Calculated properties

MgCu4Tl (F-43m, cubic) / PET-OMat-S (machine-learned potential) / ΔEf 0.00 eV/atom
Ti5Ru (Cmmm, orthorhombic) / SG4 / ΔEf -0.25 eV/atom
RbNaSe (P4/nmm, tetragonal) / r2SCAN / ΔEf -1.31 eV/atom
Cd3HgSTe3 (P3m1) / PET-MAD-S 1.6+D3(BJ) (machine-learned potential) / ΔEf -0.49 eV/atom
Zr3Zn (Pmmm, orthorhombic) / HSE06 / ΔEf -0.05 eV/atom
HgPbS2 (P-4m2, tetragonal) / HSE06 / ΔEf -0.27 eV/atom
Mn6AlGaN2 (Fm-3m, cubic) / HSE06 (remark: doubtful) / ΔEf -0.17 eV/atom
HfRu2Si2 (I4/mmm, tetragonal) / SCAN (remark: doubtful: it includes the strain energy of another functional's geometry) / ΔEf -0.80 eV/atom
Mg4STe3 (Cm, monoclinic) / PET-OMat-S (machine-learned potential) / ΔEf -0.98 eV/atom
rock-salt magnesium selenide / MS-PBEl / ΔEf -1.28 eV/atom [measured: formation enthalpy -272 kJ/mol (NaCl type (B1), 298 K)]
Al4AsSb3 (Pmm2) / PBEsol / ΔEf -0.18 eV/atom
Zn3Sc2Os (P4/mmm, tetragonal) / vdW-DF3-opt1 / ΔEf -0.33 eV/atom
Mn4AlIn3 (I4/mmm, tetragonal) / MACE-MPA-0 (machine-learned potential) / ΔEf 0.11 eV/atom
zinc metagermanate (C2/c, monoclinic) / LDA (remark: doubtful: it includes the strain energy of another functional's geometry) / ΔEf -1.82 eV/atom
RuCu2 (Immm, orthorhombic) / LDA (remark: doubtful: it includes the strain energy of another functional's geometry) / ΔEf 0.33 eV/atom
AgGaP2Se5S (P1) / BEEF-vdW / ΔEf -0.23 eV/atom
Ga2TeSe (R-3m, rhombohedral) / r2SCAN / ΔEf -0.28 eV/atom
Cd3Zn2S4Se (R3m, rhombohedral) / SG4 / ΔEf -0.58 eV/atom
SrCuAsF (P4/nmm, tetragonal) / LDA (remark: doubtful: it includes the strain energy of another functional's geometry) / ΔEf -1.87 eV/atom
Sc4FeRu3 (Im-3m, cubic) / r2SCAN / ΔEf -0.42 eV/atom
ErCoZn (Imma, orthorhombic) / PBEsol / ΔEf -0.24 eV/atom
MgPbSnSe3 (P3m1, trigonal) / PET-MAD-S 1.6 (machine-learned potential) / ΔEf -0.82 eV/atom
YPtP2 (I-4m2, tetragonal) / r2SCAN+rVV10 / ΔEf -1.21 eV/atom
LaNiAl (P4/nmm) / optB88-vdW / ΔEf -0.52 eV/atom
Sn2GeSi5 (P3m1) / r2SCAN / ΔEf 0.15 eV/atom
TaP2 (C2/m) / PBEsol / ΔEf -0.78 eV/atom
Sc2Cu3Ga (R-3m, rhombohedral) / OFR2 (remark: doubtful: it includes the strain energy of another functional's geometry) / ΔEf -0.36 eV/atom
MgCd2ZnSSe3 (Pm, monoclinic) / PET-OMAD-S (machine-learned potential) / ΔEf -0.75 eV/atom
TaWS4 (P-6m2) / r2SCAN+D3(BJ) / ΔEf -1.12 eV/atom
LuNbSi (P4/nmm) / r2SCAN / ΔEf -0.69 eV/atom
AgPt2Zn2Ga2 (R-3m, rhombohedral) / LDA (remark: doubtful: it includes the strain energy of another functional's geometry) / ΔEf -0.40 eV/atom
InGa3Sb2 (P-3m1, trigonal) / HSE06 / ΔEf 0.07 eV/atom